With CCSD(T)-corrected RPA+rSE//r2SCAN+rVV10, we obtain for SiH4 adsorbed on bare α-quartz SiO2(0001), closed by siloxane bridges (coverage 0.70 per nm², intact) (remark: not checked against measurements) an adsorption energy E_ads (negative = exothermic) of -0.15 eV.
With PBE0-D3(BJ)//ωB97X-D3(BJ), we obtain for the gas-phase dissociation S(OMe)2 → S(OMe) + OCH3 (remark: not checked against measurements) a BDE at 0 K of 2.56 eV.
Calculations on the gas-phase unimolecular decomposition of the MoO2Cl(OH) cation to the MoO2Cl cation and neutral OH with ωB97M-V//ωB97X-D3(BJ) (remark: not checked against measurements) yield a dissociation energy D_0 of 2.67 eV.
With DFT (PBEsol), we obtain for Al3Ni [Pnma] (remark: not checked against measurements) a combined area of the spin-up and spin-down Fermi surfaces of 20.6 Å⁻², a ⟨v_F⟩ of 7.36 ×10⁵ m/s and a Fermi-level DOS per atom of 0.289 states/(eV atom).
With HSE06 hybrid DFT, we obtain for a Pd_Ge center in GeSi3 [P-4m2] (chemically ordered alloy) (remark: less sure for a partly filled d or f shell; this method missed its lab check) a charge-state transition level (+1/0) referenced to the VBM of 0.13 eV and a charge-state transition level (+1/0) under the CBM of 0.79 eV.
With optB86b-vdW, we obtain for parallel-stacked bilayer H-MoTe2 (AbA BcB) (biaxial strain of +4%, stacking sequence read from the bottom up, capital letters denote anions) (remark: not checked against measurements; sensitive to the choice of valence shells) a vertical distance between the nearest atomic planes of adjacent layers of 3.334 angstrom.
Calculations on decomposition of adsorbed CH2C(O)CHNCHO to adsorbed OCHNCHCO and adsorbed CH2 on the Cu(111) surface with RPBE//rev-vdW-DF2 yield an activation barrier relative to the adsorbed reactant of 1.38 eV.
Calculations on the reaction Ru(CH3)Cp(CO)2(g) + (CH3)3CNH2(g) → Ru(s) + 9/2 C2H4(g) + HCN(g) + 2 CO(g) with optB88-vdW//rev-vdW-DF2 (remark: this method missed its lab check, putting depositions too far uphill) yield a reaction energy (electronic) of 5.87 eV, a free energy of reaction, ΔG_r, at 200 °C and a partial pressure of 1 bar for each gas of 1.27 eV, a free energy of reaction, ΔG_r, at 300 °C and a partial pressure of 1 bar for each gas of 0.41 eV and a free energy of reaction, ΔG_r, at 400 °C and a partial pressure of 1 bar for each gas of -0.44 eV.
Calculations on the (102) surface of WSi2 [I4/mmm] (outer planes as cut: W/Si/Si/W at depths of 0.0/0.4/0.8/1.2 Å, axes: 3.2 × 3.2 × 7.9 Å) with rev-vdW-DF2 (remark: not checked against measurements) yield a surface energy γ (at mid-range chemical potentials) of 3.30 J/m², a surface energy γ (Si-poor limit) of 3.20 J/m² and a surface energy γ (Si-rich limit) of 3.41 J/m².
Calculations on the etch step (*Si)SiCl3 → *SiCl + SiCl2(g) (SiCl2 leaving; once the site has reacted with 2 Cl2) on Si(100)-(2×1) slab fully Cl-capped at the dimers, one Cl per dimer atom (simulation cell with a 1.18 nm² cross-section parallel to the surface) with transition-state theory on RPBE//r2SCAN+rVV10 (remark: r2SCAN+rVV10 missed its lab check on barriers; includes the strain of a crowded layer) yield a base-10 logarithm of the rate constant over the barrier, in s⁻¹, at 25 °C of 1.8, a base-10 logarithm of the rate constant over the barrier, in s⁻¹, at 250 °C of 6.6 and a base-10 logarithm of the rate constant over the barrier, in s⁻¹, at 600 °C of 9.2.
With vdW-DF2, we obtain for trisilylamine adsorbed on W(110), with half a layer of O in threefold hollows (2×1) (non-dissociative adsorption, θ = 0.88 nm⁻²) (remark: at best metastable, as a reacted form is lower in r2SCAN+rVV10) a shortest H-W bond length between adsorbate and surface of 2.13 angstrom.
Calculations on gaseous InH(OMe)2⁻ (doublet, anion of: hydridodimethoxoindium) with ωB97X-D3(BJ) yield a centre-to-ligand In–H distance of 1.781 angstrom, a centre-to-ligand In–O distance of 2.086 angstrom, a smallest angle subtended at indium by its hydrogen and oxygen neighbours of 107 degrees, a maximum H-In-O angle of 108 degrees and an oxygen–indium–oxygen angle of 103 degrees.